According to DFT-r2SCAN, monoclinic zinc molybdate (ZnMoO$_{4}$) (P2/c, #13) ((100) plane strained biaxially by -3%) has an energy relative to the unstrained cell of 15.52 meV/atom and a mean in-plane stress, positive in tension of -7.795 GPa.
According to HISS, rhombohedral molybdenum selenide (Mo$_{4}$Se$_{3}$) (R$\bar{3}$m, #166) (fixed Bi$_{4}$Se$_{3}$ cell) has a calculated band gap of 0.00 eV.
According to DFT-PBEsol, trigonal Sn$_{5}$Ge$_{4}$Si$_{3}$ (P3m1, #156) has an elastic constant C44 of 26.35 GPa, a Poisson's ratio (Hill average) of 0.281, a Vickers hardness (empirical estimate) of 4.389 GPa, a longitudinal speed of sound in a polycrystal of 4.359 km/s, a transverse speed of sound in a polycrystal of 2.404 km/s and an elastic Debye temperature of 267.1 K.
At the PET-MAD-S 1.6 (machine-learned potential) level, monoclinic ThNa$_{2}$Br$_{2}$I$_{4}$ (C2/m, #12) shows a volume of 43.7 Å³ per atom.
According to DFT-HSE06, rhombohedral magnesium cadmium selenide (MgCd$_{4}$Se$_{5}$) (R3m, #160) ((0001) plane strained biaxially by +1.2%) has a calculated smallest direct gap of 1.704 eV, an energy relative to the unstrained cell of 2.228 meV/atom and a mean in-plane stress, positive in tension of 1.036 GPa.
According to DFT-HSE06, tetragonal zinc cadmium oxide (ZnCdO$_{2}$) (P4/mmm, #123) (+2.4% uniaxial deformation along [001]) has a lowest optical phonon at the zone centre (negative if imaginary) of -160.7 cm⁻¹.
According to r²SCAN+rVV10, orthorhombic tridymite (silica) (C222$_{1}$, #20) (biaxially strained by +1% in the (001) plane, cell otherwise fixed) has an energy relative to the unstrained cell of 0.619 meV/atom and a mean in-plane stress, positive in tension of 0.716 GPa.
At the DFT-HSE06 level, cubic HfPdNiAl intermetallic (F$\bar{4}$3m, #216) (remark: doubtful: it includes the strain energy of another functional's geometry) shows an energy of formation of -0.76 eV per atom.
According to r²SCAN-L, tetragonal yttrium ruthenium silicide (Y$_{2}$RuSi$_{2}$) (P4/mbm, #127) has a density of states within about 0.2 eV of the Fermi level of 0.500 states/eV per atom.
According to DFT-HSE06, MnFeCo2Ni8 (Fmm2) (remark: doubtful: the cell isn't fully relaxed) has a density of states within about 0.4 eV of the Fermi level of 0.240 states/eV per atom, a spin polarisation near the Fermi level of -4.95 % and a largest spin moment on one atom of 3.997 μB.
According to HISS, rhombohedral titanium gallium nitride (Ti$_{2}$GaN) (R3m, #160) (fixed Ti$_{2}$AlN cell) has a calculated band gap of 0.00 eV.
According to DFT-PBEsol, cubic barium indium tantalate (Ba$_{2}$InTaO$_{6}$) (Fm$\bar{3}$m, #225) (remark: without LO-TO splitting) has a top optical phonon of 812 cm⁻¹.